Calculated properties

trigonal CrSeBr in P3m1, trigonal by r²SCAN+rVV10 => NN Cr–Se separation 2.48 Å, NN Cr–Br separation 2.61 Å
tetragonal Cs2CaCl4 in I4/mmm, tetragonal by r²SCAN+rVV10 => cell volume per atom 34.8 Å³ per atom
monoclinic C13H17BrN2O in P2_1, monoclinic by r²SCAN with spin–orbit coupling => r2SCAN-calculated gap including spin-orbit effects 3.92 eV
tetragonal Ta2Rh2Au in P4/mbm, tetragonal by r2SCAN => reflectivity at 450 nm 50 %, reflectivity at 550 nm 50 %, reflectivity at 633 nm 48 %, reflectivity at 650 nm 49 %